Formula; Symmetry; Functional; Average volume per atom [Å^3/atom]
B2CS; I-42d; DFT (PBEsol); 8.7